Calculated properties

Crystal & Symmetry & Case & Method & Remark & Mean outward relaxation of the nearest neighbours around the defect [Å] & max. displacement of host atoms [Å] \\
\hline
Ga$_2$In$_2$SeTe$_3$ & P3m1, no. 156 & neutral selenium vacancy (V$_\text{Se}$), 32-atom cell & rVV10 & - & 0.407 & 0.863 \\
InGa5AsSb5 & P2 & neutral Ga vacancy (site 1 of 3), 24-atom cell & DFT-r2SCAN & - & -0.195 & 0.391 \\
PbGe2Br6 & R-3m & neutral Br vacancy (site 1 of 3), 36-atom cell & r2SCAN+rVV10 & doubtful: the cells may differ in a second way, such as a distortion that only some of them made, so their differences needn't come from the stated change & -0.255 & 0.306 \\
In$_3$Au$_8$La$_3$ & C2/m, no. 12 & neutral gold vacancy (V$_\text{Au}$) (6-fold site), 28-atom cell & DFT-r2SCAN & - & -0.277 & 0.868 \\
PtNi3Si5 & P3m1 & neutral Ni vacancy (next to 4 Si), 36-atom cell & DFT-r2SCAN & - & -0.140 & 0.426 \\
W$_3$TaS$_3$Se$_5$ & P3m1, no. 156 & neutral tantalum-on-tungsten antisite defect (Ta$_\text{W}$) (next to 6 Se), 36-atom cell & r2SCAN+D3(BJ) & - & 0.030 & 0.035 \\
WTaCN & P$\bar{6}$m2, no. 187 & neutral tantalum vacancy (V$_\text{Ta}$), 32-atom cell & DFT-r2SCAN & - & 0.060 & 0.105 \\
Bi$_2$Mg$_2$NaRb & P4mm, no. 99 & neutral sodium vacancy (V$_\text{Na}$), 24-atom cell & DFT-r2SCAN & - & -0.013 & 0.077 \\